{"compound": "Cr23C6", "space_group": "No. 225", "system": "Mo atom occupying a Cr lattice site (Mo_Cr) (3-fold site), 1 in 23", "method": "optB88-vdW", "density of states within about 0.4 eV of the Fermi level [states/eV per atom]": 0.833}
{"compound": "Al2ZnPdSc4", "space_group": "No. 166", "method": "optB88-vdW", "density of states within about 0.4 eV of the Fermi level [states/eV per atom]": 0.715}
{"compound": "Cu5Pt7", "space_group": "No. 99", "system": "Ag atom occupying a Cu lattice site (Ag_Cu) (site 3 of 5), 10% Ag", "method": "r²SCAN+SOC", "density of states within about 0.4 eV of the Fermi level [states/eV per atom]": 0.919}
{"compound": "AlAgPdPt", "space_group": "No. 99", "system": "Cd atom occupying an Al lattice site (Cd_Al), 1 in 8", "method": "DFT (r2SCAN)", "density of states within about 0.4 eV of the Fermi level [states/eV per atom]": 0.256}
{"compound": "Ti3S4Se2", "space_group": "P3m1", "system": "neutral S vacancy (site 1 of 4), 36-atom cell", "method": "DFT (LDA)", "density of states within about 0.4 eV of the Fermi level [states/eV per atom]": 0.471}
{"compound": "Ni3Pt3Fe2", "space_group": "No. 98", "system": "neutral vacancy on the Fe sublattice (V_Fe), 32-atom cell", "method": "DFT (PBEsol)", "density of states within about 0.4 eV of the Fermi level [states/eV per atom]": 0.894, "spin polarisation near the Fermi level [%]": -41.38, "net spin moment of the cell [μB]": 34.31, "largest spin moment on one atom [μB]": 3.103}
{"compound": "CoCaBaN2", "space_group": "No. 12", "system": "S atom occupying a N lattice site (S_N) (5-fold site), 25% S", "method": "DFT (r2SCAN)", "density of states within about 0.4 eV of the Fermi level [states/eV per atom]": 0.329, "spin polarisation near the Fermi level [%]": -23.08, "net spin moment of the cell [μB]": 2.872, "largest spin moment on one atom [μB]": 1.087}
{"compound": "Al4Ni2MoTi", "space_group": "No. 25", "system": "neutral Mo on the Ti site (Mo_Ti), 32-atom cell", "method": "BLYP", "density of states within about 0.4 eV of the Fermi level [states/eV per atom]": 0.600}